Computed values

Formula & Space group & System & measured & Functional & Remark & Result \\
\hline
Pb2SnSe3 & Immm & (100) slab, 4.3 Å slab & - & PBE & - & electron affinity 3.3 eV \\
NaC & I4_1/acd & (110) slab, 9.5 Å slab & - & PBEsol & - & theoretical band gap 3.3 eV \\
ordered W0.5Mo0.5Co3 & P-6m2 & Ni(Co) center (site 1 of 2), doped with 16.7% nickel & - & SCAN & doubtful & density of states within about 0.4 eV of the Fermi level 0.651 states/eV per atom; spin polarisation near the Fermi level 22.27 %; net spin moment of the cell 3.174 μB; largest spin moment on one atom 1.177 μB \\
K & Fm-3m & - & - & LDA & - & density of states within about 0.4 eV of the Fermi level 0.795 states/eV per atom \\
hexagonal WN & P-6m2 & - & - & PBEsol & - & density of states within about 0.2 eV of the Fermi level 0.491 states/eV per atom; mean Fermi velocity 7.372 10⁵ m/s \\
TiMo3Ge8 & Pm & - & - & PBEsol & - & mean distance from Mo to its 9 nearest neighbours 2.669 Å \\
Co2Pd & I4/mmm & (110) slab, 5.5 Å slab & - & PBEsol & - & density of states within about 0.2 eV of the Fermi level 1.116 states/eV per atom; spin polarisation near the Fermi level -69.90 %; largest spin moment on one atom 1.922 μB \\
Bi3Sb3Se4Te5 & Cm & two-dimensional (2D) nanosheet, 1L & - & r2SCAN+D3(BJ)-ATM & doubtful & electron affinity 4.3 eV \\
ScCl3 & R-3 & two-dimensional (2D) nanosheet, 3 monolayers & - & r2SCAN+D3(BJ) & - & mean distance to the nearest neighbour 2.490 Å; height between the outermost atoms 14.64 Å; mean spacing of the layers 5.901 Å \\
Sc2AsPO8 & I-4m2 & - & - & MACE-MPA-0 (machine-learned potential) & - & shear modulus (Hill average) 64.44 GPa; Young's modulus (Hill average) 167.8 GPa; highest zone-centre vibration of the computed cell 998.9 cm⁻¹; energy of mixing from ScPO4 and ScAsO4 in the I41/amd structure 1.532 meV/atom; Poisson's ratio (Hill average) 0.302; longitudinal speed of sound in a polycrystal 7.640 km/s \\
monoclinic HfO2 & P2_1/c & (010) slab, 7.8 Å slab & HfO2 (phase not stated): electron affinity = 2.7 eV & HSE06@PBE & - & electron affinity 1.6 eV \\
tetragonal TlInTe2 & I4/mcm & Te(i)^0 center, 32 atoms per supercell, pure elements as reference & - & PBEsol & - & formation energy 1.9 eV \\